{"compound": "hydroxylated α-Al2O3(0001), with 15.3 bridging OH per nm²", "system": "Al atom (bonded to 3 H and N, and to O of the surface) of intact adsorbed AlH3(NEtMe2), coverage 0.73 per nm²", "method": "PBEsol ΔSCF on r²SCAN+rVV10 geometries", "remark": "not checked against measurements", "core-level Al 2p3/2 binding-energy shift (relative to Al bonded to 3 H and N in gaseous AlH3(NEtMe2)) [eV]": -1.09}
{"compound": "(0001) surface of AlN with three fluorine atoms for every four outermost aluminum atoms", "system": "surface Al atom (bonded to F and 3 N; 1.7 Å below the adsorbate-free surface's top heavy atom; one of 2 alike) beside reacted GaMe3 (split into C2H6Ga (on Al and F) and CH3 (on Al)), adsorbate coverage of 1.00 per nm²", "method": "PBEsol ΔSCF on r²SCAN+rVV10 geometries", "remark": "its lab check passed, but had no case like this; the slab has an unscreened polarization field; the slab's own field lowers the top's lines by roughly 0.55 eV against the substrate's; other products may be lower", "Al 2p3/2 binding energy shift relative to the substrate peak [eV]": -0.51}